Calculated properties

Task: estimate the HSE06 (relaxed in HSE06) + transition-state theory with r2SCAN prefactors result for an O vacancy holding one H in amorphous In-Sn-Zn oxide (In:Sn:Zn = 3:1:2) (mean over sites) (remark: a learned potential made the glass; not checked against measurements; only 6 of 12 sites gave a value; in r2SCAN it would probably ionise first at some sites).
Answer: log₁₀ Γ (Γ in s⁻¹), minimum-barrier H hop between metal sites, charge +1, T = 100 °C -4.0, log₁₀ Γ (Γ in s⁻¹), minimum-barrier H hop between metal sites, charge +1, T = 250 °C 0.9 and log₁₀ Γ (Γ in s⁻¹), minimum-barrier H hop between metal sites, charge +1, T = 400 °C 3.6

Q: What does HSE06 (relaxed in HSE06) + transition-state theory with r2SCAN prefactors give for the Cl_O defect in a-In-Ga-Zn-O with a cation ratio of In:Ga:Zn = 3:2:1 (site-averaged) (remark: a learned potential made the glass; not checked against measurements; a lower hop is often missed; one hop doesn't show how mobile it is)?
A: The log₁₀ of the minimum-barrier Cl site-to-site hop rate (per s), charge +1, at 100 °C is -10.6, the log₁₀ of the minimum-barrier Cl site-to-site hop rate (per s), charge +1, at 250 °C is -3.8 and the log₁₀ of the minimum-barrier Cl site-to-site hop rate (per s), charge +1, at 400 °C is 0.0.

Q: What does DD-PBE0 + transition-state theory with r2SCAN prefactors give for interstitial Cl in amorphous In-Zn oxide (In:Zn = 1:5) (mean over sites) (remark: a learned potential made the glass; not checked against measurements; a lower hop is often missed; one hop doesn't show how mobile it is)?
A: The log₁₀ of the minimum-barrier Cl site-to-site hop rate (per s), charge -1, at 100 °C is -5.2, the log₁₀ of the minimum-barrier Cl site-to-site hop rate (per s), charge -1, at 250 °C is 0.2 and the log₁₀ of the minimum-barrier Cl site-to-site hop rate (per s), charge -1, at 400 °C is 3.1.

Task: estimate the r2SCAN + transition-state theory result for interstitial Cl in a-InGaZnO₄ at a reduced density of 5.53 g/cm³ (site-averaged) (remark: a learned potential made the glass; not checked against measurements; a lower hop is often missed; one hop doesn't show how mobile it is).
Answer: log₁₀ of the minimum-barrier Cl site-to-site hop rate (per s), charge -1, at 100 °C 0.5, log₁₀ of the minimum-barrier Cl site-to-site hop rate (per s), charge -1, at 250 °C 4.1 and log₁₀ of the minimum-barrier Cl site-to-site hop rate (per s), charge -1, at 400 °C 6.2